According to r2SCAN+rVV10, Pt on the Ru site (Pt_{Ru}) in Y-Ru-In compound YRuIn3 (Pm-3m, cubic) (site fraction 1/6) has a density of electronic states g(E) within roughly 0.4 eV on either side of the Fermi level of 0.410 states/eV per atom. According to SCAN+rVV10, Br substituting for Te (site 2 of 5) in Pt4S3Te5 (P3m1) (1 in 20) has a density of electronic states g(E) within roughly 0.4 eV on either side of the Fermi level of 0.324 states/eV per atom. At the HSE06 level, the V-Au compound V5Au (Cmmm, orthorhombic) shows a density of electronic states g(E) within roughly 0.4 eV on either side of the Fermi level of 0.618 states/eV per atom. According to PBEsol, Si on the Al site (Si_{Al}) (next to 3 Ir, 2 Ni and 3 Rh) in Ir-Rh-Ni-Al compound IrRhNiAl3 (P3m1, trigonal) (site fraction 1/18) has a density of electronic states g(E) within roughly 0.4 eV on either side of the Fermi level of 0.511 states/eV per atom. According to LDA, I on the Se site (I_{Se}) in 2H-niobium diselenide (site fraction 1/16) (remark: doubtful: the cells may differ in a second way, such as a distortion that only some of them made, so their differences needn't come from the stated change) has a density of electronic states g(E) within roughly 0.4 eV on either side of the Fermi level of 0.630 states/eV per atom. At the OFR2 level, Sr4Mg2In6Al7Cd (C2, monoclinic) (two dopants in close proximity) shows a density of electronic states g(E) within roughly 0.4 eV on either side of the Fermi level of 0.281 states/eV per atom. According to LDA, the Ag-Cu-Al compound AgCu4Al3 (P3m1, trigonal) has a density of electronic states g(E) within roughly 0.4 eV on either side of the Fermi level of 0.286 states/eV per atom. According to HSEsol, the Ta-Nb-W compound TaNb2W8 (C2/m, monoclinic) has a density of electronic states g(E) within roughly 0.4 eV on either side of the Fermi level of 0.347 states/eV per atom. At the PBEsol level, the Hf-Fe-Sn compound HfFe6Sn6 (P6/mmm, hexagonal) (remark: not the ground state) shows a density of electronic states g(E) within roughly 0.4 eV on either side of the Fermi level of 0.851 states/eV per atom, a spin polarisation of the electronic states near the Fermi level of -28.04 % and a max. atomic spin moment m_s of 2.167 μ_B. At the LDA level, TaW2S4Te2 (Cm, monoclinic) shows a density of electronic states g(E) within roughly 0.4 eV on either side of the Fermi level of 0.366 states/eV per atom. At the r2SCAN level, Fe substituting for Ni (next to 8 Ni and 4 Ti) in TiNi6Ge (P4/mmm) (1 in 24) shows a density of electronic states g(E) within roughly 0.4 eV on either side of the Fermi level of 0.531 states/eV per atom, a spin polarisation of the electronic states near the Fermi level of -19.21 %, a total magnetic moment per cell of 3.03 μ_B and a max. atomic spin moment m_s of 2.643 μ_B. At the r2SCAN level, Y substituting for La in La3IrIn3Sn2 (P-62m) (11.1% Y) shows a density of electronic states g(E) within roughly 0.4 eV on either side of the Fermi level of 0.358 states/eV per atom. At the HSE06 level, a neutral vacant Bi site (Va_{Bi}) in Ag3GaBi3S8 (silver gallium bismuth sulfide) (R-3m, rhombohedral) (30-atom simulation cell) shows a density of electronic states g(E) within roughly 0.4 eV on either side of the Fermi level of 0.365 states/eV per atom. According to LDA, P on the As site (P_{As}) (site 4 of 4) in Zr7As4 (zirconium arsenide) (P-1, triclinic) (site fraction 1/16) has a density of electronic states g(E) within roughly 0.4 eV on either side of the Fermi level of 0.717 states/eV per atom. At the PBEsol level, a neutral Pd antisite on the Mg site (Pd_{Mg}) in Mg-Fe-Pd compound MgFe2Pd9 (P4/mmm, tetragonal) (48-atom simulation cell) shows a density of electronic states g(E) within roughly 0.4 eV on either side of the Fermi level of 0.915 states/eV per atom, a spin polarisation of the electronic states near the Fermi level of -27.10 %, a total magnetic moment per cell of 34.3 μ_B and a max. atomic spin moment m_s of 3.284 μ_B. According to HSE12s, Cr on the W site (Cr_{W}) in W-Pd-Cu compound WPd3Cu2 (P4/mmm, tetragonal) (site fraction 1/4) has a density of electronic states g(E) within roughly 0.4 eV on either side of the Fermi level of 0.400 states/eV per atom, a spin polarisation of the electronic states near the Fermi level of -2.38 % and a max. atomic spin moment m_s of 3.668 μ_B. According to HSE06, the Zr-Ir-Cu-Al compound ZrIrCuAl (F-43m, cubic) has a density of electronic states g(E) within roughly 0.4 eV on either side of the Fermi level of 0.511 states/eV per atom. At the mBEEF level, Sb on the P site (Sb_{P}) (next to 2 Hf and 4 Zr) in HfZr3P4 (hafnium zirconium phosphide) (Pm-3m, cubic) (site fraction 1/16) shows a density of electronic states g(E) within roughly 0.4 eV on either side of the Fermi level of 0.443 states/eV per atom. According to r2SCAN+SOC, a neutral Al antisite on the Rh site (Al_{Rh}) in La-Rh-Pd-Al compound LaRhPd2Al4 (R-3m, rhombohedral) (32-atom simulation cell) has a density of electronic states g(E) within roughly 0.4 eV on either side of the Fermi level of 0.435 states/eV per atom. According to SOGGA, a neutral N-on-C antisite in Nb2CN (P-6m2) (32-atom cell) has a density of electronic states g(E) within roughly 0.4 eV on either side of the Fermi level of 0.381 states/eV per atom. At the SG4 level, the Sc-Ti-Ni compound ScTi7Ni4 (Imma, orthorhombic) (middle dopant pair) shows a density of electronic states g(E) within roughly 0.4 eV on either side of the Fermi level of 1.360 states/eV per atom. At the TM level, the Ti-Ta-Nb-Ru compound TiTaNbRu3 (P4mm, tetragonal) shows a density of electronic states g(E) within roughly 0.4 eV on either side of the Fermi level of 0.719 states/eV per atom. At the r2SCAN level, a neutral vacant In site (Va_{In}) in Pt4InP (platinum indium phosphide) (P4/mmm, tetragonal) (24-atom simulation cell) shows a density of electronic states g(E) within roughly 0.4 eV on either side of the Fermi level of 0.357 states/eV per atom. At the r2SCAN level, MgHf4InN2 (magnesium hafnium indium nitride) (P-6m2, hexagonal) shows a density of electronic states g(E) within roughly 0.4 eV on either side of the Fermi level of 0.397 states/eV per atom.